[r²SCAN] CsTlZnB2O5 (P21/c): equilibrium crystal shape (ECS) elongation = 3.29, particle flatness (Wulff model) = 1.09, proportion of the equilibrium particle surface occupied by the dominant facet type = 68 %, mean specific surface energy of the Wulff polyhedron = 0.20 J/m², E_form (5 nm NP) = -2.024 eV atom⁻¹, equilibrium crystal shape (ECS) sphericity Ψ = 0.75
[r²SCAN] Ca3DyS4 (Pmmm): equilibrium crystal shape (ECS) elongation = 1.01, particle flatness (Wulff model) = 1.01, mean specific surface energy of the Wulff polyhedron = 0.58 J/m², E_form (5 nm NP) = -2.278 eV atom⁻¹, equilibrium crystal shape (ECS) sphericity Ψ = 0.81
[r²SCAN] Ba4Ir3O10 (Cmce): equilibrium crystal shape (ECS) elongation = 1.02, particle flatness (Wulff model) = 1.23, proportion of the equilibrium particle surface occupied by the dominant facet type = 38 %, mean specific surface energy of the Wulff polyhedron = 0.87 J/m², E_form (5 nm NP) = -1.866 eV atom⁻¹, equilibrium crystal shape (ECS) sphericity Ψ = 0.93
[r2SCAN+rVV10] Hf₁₅N₁₆ (hafnium nitride) (#164): equilibrium crystal shape (ECS) elongation = 1.24, particle flatness (Wulff model) = 1, proportion of the equilibrium particle surface occupied by the dominant facet type = 26 %, mean specific surface energy of the Wulff polyhedron = 2.37 J/m², E_form (5 nm NP) = -1.737 eV atom⁻¹, equilibrium crystal shape (ECS) sphericity Ψ = 0.94
[r²SCAN] V₉Hg₂B₁₆ (vanadium mercury boride) (#71): equilibrium crystal shape (ECS) elongation = 1.01, particle flatness (Wulff model) = 4.44, proportion of the equilibrium particle surface occupied by the dominant facet type = 68 %, mean specific surface energy of the Wulff polyhedron = 1.05 J/m², E_form (5 nm NP) = -0.549 eV atom⁻¹, equilibrium crystal shape (ECS) sphericity Ψ = 0.64
[r²SCAN] KYbP2O7·2H2O (P21/c) (remark: with most of the surface rearranged): equilibrium crystal shape (ECS) elongation = 1.03, particle flatness (Wulff model) = 1.15, proportion of the equilibrium particle surface occupied by the dominant facet type = 61 %, mean specific surface energy of the Wulff polyhedron = 0.44 J/m², E_form (5 nm NP) = -2.131 eV atom⁻¹, equilibrium crystal shape (ECS) sphericity Ψ = 0.81
[r2SCAN+rVV10] Hf₄AlN₂ (hafnium aluminum nitride) (#63): equilibrium crystal shape (ECS) elongation = 1.06, particle flatness (Wulff model) = 1, proportion of the equilibrium particle surface occupied by the dominant facet type = 36 %, mean specific surface energy of the Wulff polyhedron = 2.22 J/m², E_form (5 nm NP) = -1.008 eV atom⁻¹, equilibrium crystal shape (ECS) sphericity Ψ = 0.93
[r²SCAN] Zr₄C₂O (#12): equilibrium crystal shape (ECS) elongation = 1.01, particle flatness (Wulff model) = 1.18, proportion of the equilibrium particle surface occupied by the dominant facet type = 42 %, mean specific surface energy of the Wulff polyhedron = 1.91 J/m², E_form (5 nm NP) = -1.196 eV atom⁻¹, equilibrium crystal shape (ECS) sphericity Ψ = 0.89
[r2SCAN+rVV10] Ta₈InTe (tantalum indium telluride) (#129): equilibrium crystal shape (ECS) elongation = 1, particle flatness (Wulff model) = 7.13, proportion of the equilibrium particle surface occupied by the dominant facet type = 79 %, mean specific surface energy of the Wulff polyhedron = 0.69 J/m², E_form (5 nm NP) = 0.117 eV atom⁻¹, equilibrium crystal shape (ECS) sphericity Ψ = 0.52
[r²SCAN] Cd2Ti4N3 (P-6m2): equilibrium crystal shape (ECS) elongation = 1, particle flatness (Wulff model) = 2.25, proportion of the equilibrium particle surface occupied by the dominant facet type = 54 %, mean specific surface energy of the Wulff polyhedron = 1.11 J/m², E_form (5 nm NP) = -1.230 eV atom⁻¹, equilibrium crystal shape (ECS) sphericity Ψ = 0.78
[r²SCAN] NiInO₃ (nickel indium oxide) (#62): equilibrium crystal shape (ECS) elongation = 1.01, particle flatness (Wulff model) = 1.16, mean specific surface energy of the Wulff polyhedron = 1.33 J/m², E_form (5 nm NP) = -1.305 eV atom⁻¹, equilibrium crystal shape (ECS) sphericity Ψ = 0.92
[r²SCAN] BaHf₆Ta₂Sb₄S₂₄ (#12): equilibrium crystal shape (ECS) elongation = 1.02, particle flatness (Wulff model) = 3.98, proportion of the equilibrium particle surface occupied by the dominant facet type = 59 %, mean specific surface energy of the Wulff polyhedron = 0.20 J/m², E_form (5 nm NP) = -1.214 eV atom⁻¹
[r²SCAN] FeCo₂B (iron cobalt boride) (#62): equilibrium crystal shape (ECS) elongation = 1.01, particle flatness (Wulff model) = 1.04, proportion of the equilibrium particle surface occupied by the dominant facet type = 20 %, mean specific surface energy of the Wulff polyhedron = 2.66 J/m², E_form (5 nm NP) = 0.017 eV atom⁻¹, equilibrium crystal shape (ECS) sphericity Ψ = 0.97
[r²SCAN] BaCa₃La₆Sc₄Mg₆Ge₁₀H₆ (#99): equilibrium crystal shape (ECS) elongation = 1, particle flatness (Wulff model) = 1.82, proportion of the equilibrium particle surface occupied by the dominant facet type = 47 %, mean specific surface energy of the Wulff polyhedron = 0.89 J/m², E_form (5 nm NP) = -0.575 eV atom⁻¹, equilibrium crystal shape (ECS) sphericity Ψ = 0.85
[r²SCAN] NiPtSi₂ (nickel platinum silicide) (#11): equilibrium crystal shape (ECS) elongation = 1.15, particle flatness (Wulff model) = 1.08, proportion of the equilibrium particle surface occupied by the dominant facet type = 16 %, mean specific surface energy of the Wulff polyhedron = 1.55 J/m², E_form (5 nm NP) = -0.424 eV atom⁻¹, equilibrium crystal shape (ECS) sphericity Ψ = 0.95
[r²SCAN] W17InAs2 (P4/nmm): equilibrium crystal shape (ECS) elongation = 1, particle flatness (Wulff model) = 20.70, proportion of the equilibrium particle surface occupied by the dominant facet type = 91 %, mean specific surface energy of the Wulff polyhedron = 0.35 J/m², equilibrium crystal shape (ECS) sphericity Ψ = 0.29
[r2SCAN+rVV10] Sc₃SbTe₂ (#71): equilibrium crystal shape (ECS) elongation = 1, particle flatness (Wulff model) = 1.02, mean specific surface energy of the Wulff polyhedron = 0.60 J/m², E_form (5 nm NP) = -1.130 eV atom⁻¹, equilibrium crystal shape (ECS) sphericity Ψ = 0.82
[r²SCAN] Ga3AlO6 (R-3): equilibrium crystal shape (ECS) elongation = 1, particle flatness (Wulff model) = 1.39, mean specific surface energy of the Wulff polyhedron = 1.48 J/m², E_form (5 nm NP) = -2.256 eV atom⁻¹
[r²SCAN] Ti₄CuO₂ (titanium copper oxide) (#63): equilibrium crystal shape (ECS) elongation = 1.05, particle flatness (Wulff model) = 1.04, proportion of the equilibrium particle surface occupied by the dominant facet type = 31 %, mean specific surface energy of the Wulff polyhedron = 1.87 J/m², E_form (5 nm NP) = -1.482 eV atom⁻¹, equilibrium crystal shape (ECS) sphericity Ψ = 0.94
[r2SCAN+rVV10] AgVTeO5 (P21/c): equilibrium crystal shape (ECS) elongation = 1.22, particle flatness (Wulff model) = 1.11, proportion of the equilibrium particle surface occupied by the dominant facet type = 24 %, mean specific surface energy of the Wulff polyhedron = 0.60 J/m², E_form (5 nm NP) = -1.529 eV atom⁻¹, equilibrium crystal shape (ECS) sphericity Ψ = 0.92
[r2SCAN+rVV10] Ta₃₂Se₅S₈ (#44): equilibrium crystal shape (ECS) elongation = 1.19, particle flatness (Wulff model) = 2.5, proportion of the equilibrium particle surface occupied by the dominant facet type = 61 %, mean specific surface energy of the Wulff polyhedron = 1.29 J/m², E_form (5 nm NP) = -0.304 eV atom⁻¹, equilibrium crystal shape (ECS) sphericity Ψ = 0.77
[r2SCAN+rVV10] KNaSr3Ir8Si8 (I4mm): equilibrium crystal shape (ECS) elongation = 1, particle flatness (Wulff model) = 5.89, proportion of the equilibrium particle surface occupied by the dominant facet type = 76 %, mean specific surface energy of the Wulff polyhedron = 0.57 J/m², E_form (5 nm NP) = -0.635 eV atom⁻¹, equilibrium crystal shape (ECS) sphericity Ψ = 0.57
[r²SCAN] Ni₅Pd₃ intermetallic (#123): equilibrium crystal shape (ECS) elongation = 1, particle flatness (Wulff model) = 1.11, mean specific surface energy of the Wulff polyhedron = 1.74 J/m², E_form (5 nm NP) = 0.209 eV atom⁻¹, equilibrium crystal shape (ECS) sphericity Ψ = 0.93
[r²SCAN] Zr₁₀ON₁₀ (#1): equilibrium crystal shape (ECS) elongation = 1.03, particle flatness (Wulff model) = 1.04, proportion of the equilibrium particle surface occupied by the dominant facet type = 31 %, mean specific surface energy of the Wulff polyhedron = 1.54 J/m², E_form (5 nm NP) = -1.829 eV atom⁻¹, equilibrium crystal shape (ECS) sphericity Ψ = 0.84
[r²SCAN] AgPdF₆ (silver palladium fluoride) (#2): equilibrium crystal shape (ECS) elongation = 1.15, particle flatness (Wulff model) = 1.08, proportion of the equilibrium particle surface occupied by the dominant facet type = 35 %, mean specific surface energy of the Wulff polyhedron = 0.29 J/m², E_form (5 nm NP) = -1.380 eV atom⁻¹, equilibrium crystal shape (ECS) sphericity Ψ = 0.80
[r2SCAN+rVV10] Sc₃Sb₂Se (#71): equilibrium crystal shape (ECS) elongation = 1.01, particle flatness (Wulff model) = 1.01, mean specific surface energy of the Wulff polyhedron = 0.69 J/m², E_form (5 nm NP) = -1.216 eV atom⁻¹, equilibrium crystal shape (ECS) sphericity Ψ = 0.81
[r²SCAN] Sc₂In₂N (scandium indium nitride) (#166): equilibrium crystal shape (ECS) elongation = 1, particle flatness (Wulff model) = 1.25, proportion of the equilibrium particle surface occupied by the dominant facet type = 64 %, mean specific surface energy of the Wulff polyhedron = 0.86 J/m², E_form (5 nm NP) = -0.904 eV atom⁻¹
[r²SCAN] Ti₁₇O₃₂ (titanium oxide) (#12): equilibrium crystal shape (ECS) elongation = 1.15, particle flatness (Wulff model) = 1.21, proportion of the equilibrium particle surface occupied by the dominant facet type = 40 %, mean specific surface energy of the Wulff polyhedron = 0.83 J/m², E_form (5 nm NP) = -3.195 eV atom⁻¹, equilibrium crystal shape (ECS) sphericity Ψ = 0.86
[r2SCAN+rVV10] Hf₁₆Ta₄TlC₁₆Sb₈ (#12): equilibrium crystal shape (ECS) elongation = 1.01, particle flatness (Wulff model) = 7.65, proportion of the equilibrium particle surface occupied by the dominant facet type = 79 %, mean specific surface energy of the Wulff polyhedron = 0.45 J/m², E_form (5 nm NP) = -0.730 eV atom⁻¹, equilibrium crystal shape (ECS) sphericity Ψ = 0.49
[r²SCAN] RbSc2Hf5N8 (P-3m1): equilibrium crystal shape (ECS) elongation = 1, proportion of the equilibrium particle surface occupied by the dominant facet type = 68 %, equilibrium crystal shape (ECS) sphericity Ψ = 0.63
[r²SCAN] rhombohedral PrAlO₃: equilibrium crystal shape (ECS) elongation = 1, particle flatness (Wulff model) = 1, proportion of the equilibrium particle surface occupied by the dominant facet type = 35 %, mean specific surface energy of the Wulff polyhedron = 1.62 J/m², E_form (5 nm NP) = -3.419 eV atom⁻¹, equilibrium crystal shape (ECS) sphericity Ψ = 0.96
[r2SCAN+rVV10] CuAl3P2Se2 (P-4m2): equilibrium crystal shape (ECS) elongation = 1, proportion of the equilibrium particle surface occupied by the dominant facet type = 42 %, equilibrium crystal shape (ECS) sphericity Ψ = 0.84